formula	space group	method	result
orthorhombic lithium manganese iodide (Li5MnI8)	#65	r2SCAN	Curie temperature TC 27 K; T_ord (mean field) 36 K; asymptotic Curie temperature 36 K; magnon bandwidth 8.3 meV
tetragonal W-Mo-Cr compound WMo6Cr	#123	r2SCAN	Curie temperature TC 376 K; T_ord (mean field) 398 K; asymptotic Curie temperature 398 K; magnon bandwidth 224 meV
rhombohedral yttrium bismuth nickel oxide (YBiNi2O6)	#146	r2SCAN	Curie temperature TC 170 K; T_ord (mean field) 237 K; asymptotic Curie temperature -241 K; magnon bandwidth 67 meV
monoclinic barium yttrium iron oxide (BaYFe4O7)	#4	r2SCAN	Curie temperature TC 90 K; T_ord (mean field) 335 K; magnon bandwidth 64 meV; Dsw 237 meV Å²; exchange stiffness 0.52 pJ/m
cubic Cr-Al compound CrAl10	#227	r2SCAN	Curie temperature TC 145 K; T_ord (mean field) 216 K; asymptotic Curie temperature 216 K; magnon bandwidth 160 meV
orthorhombic Mo-Mn compound Mo5Mn	#65	r2SCAN	Curie temperature TC 536 K; T_ord (mean field) 621 K; asymptotic Curie temperature 621 K
hexagonal Sc-Cr-Bi compound Sc6CrBi2	#189	r2SCAN	Curie temperature TC 587 K; T_ord (mean field) 726 K; asymptotic Curie temperature 726 K; magnon bandwidth 173 meV
Hf2CrZn	P4/mmm	r2SCAN	Curie temperature TC 486 K; T_ord (mean field) 716 K; asymptotic Curie temperature 716 K; magnon bandwidth 473 meV
cubic CrSbSe	#198	r2SCAN	Curie temperature TC 231 K; T_ord (mean field) 306 K; asymptotic Curie temperature 306 K; magnon bandwidth 75 meV; Dsw 151 meV Å²; exchange stiffness 2.8 pJ/m
hexagonal Zr-Cr-Bi compound Zr6CrBi2	#189	r2SCAN	Curie temperature TC 190 K; T_ord (mean field) 315 K; asymptotic Curie temperature 315 K; magnon bandwidth 117 meV
cubic NaEuHfNbO6	#216	r2SCAN+U	Curie temperature TC 3.2 K; T_ord (mean field) 4.0 K; asymptotic Curie temperature 4.0 K; magnon bandwidth 0.39 meV; Dsw 1.6 meV Å²; exchange stiffness 0.03 pJ/m
tetragonal Nb-Cr-Fe compound Nb2CrFe	#123	r2SCAN	Curie temperature TC 483 K; magnon bandwidth 378 meV
V6FeGa	Pm-3	r2SCAN	Curie temperature TC 95 K; Dsw 1050 meV Å²; exchange stiffness 2.8 pJ/m
hexagonal La-Y-In compound LaYIn	#194	r2SCAN	Curie temperature TC 151 K; T_ord (mean field) 265 K; asymptotic Curie temperature 255 K; magnon bandwidth 521 meV
MoPt6Al	P4/mmm	r2SCAN	Curie temperature TC 228 K
rhombohedral magnesium titanium telluride (MgTi4Te8)	#166	r2SCAN	Curie temperature TC 97 K; T_ord (mean field) 268 K; asymptotic Curie temperature 258 K; magnon bandwidth 389 meV